Simulation summary

GeO12Si3Zn4 (R3) / PBEsol / bulk modulus: 239 GPa
C3Cu2S3 (P-1), magnesium substitutional on sulfur (site 1 of 3), 1 in 12 / PBEsol / mean density of states in a window of roughly ±0.4 eV centred on EF: 0.150 states/eV per atom
Pt3Rh2(110) surface (I4/mmm), 7.7 Å film / HISS (remark: doubtful: it includes the strain energy of another functional's geometry) / surface formation energy: 2.31 J/m2
Br6CdCsY(11-20) surface (P312), 3.6 Å film / r2SCAN / conduction band minimum below the vacuum level: 2.55 eV
ordered AlP0.6As0.4 (C2), neutral phosphorus vacancy (site 1 of 2), 30-atom cell, from the pure elements / r2SCAN / defect formation enthalpy ΔHf: 4.75 eV
CoRh4(110) surface (I4/m), 8.3 Å film / r2SCAN / WF: 4.47 eV
Hf3N4Sc2(10-10) surface (P-3m1), 11.0 Å film / HSE06 (remark: doubtful: it includes the strain energy of another functional's geometry) / surface formation energy: 2.75 J/m2
Ni3Cu2Al (P-3m1) / PBEsol / minimum optical phonon frequency ω_min at the Γ point (imaginary modes negative): 112.0 cm-1
Cd3HgZn4S8 (Pm), Li substituting for Zn (site 1 of 4), 1 in 8 / PBEsol / energy of substitution: 0.26 eV
Gd2BiO2 (I4/mmm) / PBEsol / mean density of states in a window of roughly ±0.2 eV centred on EF: 0.140 states/eV per atom / near-EF spin polarization: -10.95 % / maximum local spin moment: 6.832 Bohr magnetons
Ta6TiW (Pm-3) / SCAN+rVV10 / mean density of states in a window of roughly ±0.4 eV centred on EF: 0.972 states/eV per atom
CaScAsO (Pmma) / HSE06 / calculated largest Eg near the Fermi energy: 0.473 eV / calculated highest occupied to lowest unoccupied eigenvalue gap: 0.473 eV
Hf3S2SeTe3 (R3) / rev-vdW-DF2 (remark: doubtful: it includes the strain energy of another functional's geometry) / E_form: -1.20 eV/atom
Be2HgS4Zn (Cm), neutral zinc on the beryllium site (site 1 of 2), 32-atom cell / r²SCANh / calculated largest Eg near the Fermi energy: 2.797 eV / calculated highest occupied to lowest unoccupied eigenvalue gap: 2.797 eV
Bi2SSe2 (Pnma), (010) surface, 4.1 Å film / HSE12 / calculated lowest direct band-gap energy E_dir: 2.579 eV
CoFe3MnNi3 (I4mm) / HSE03 / mean density of states in a window of roughly ±0.4 eV centred on EF: 0.341 states/eV per atom / near-EF spin polarization: -35.50 % / maximum local spin moment: 3.874 Bohr magnetons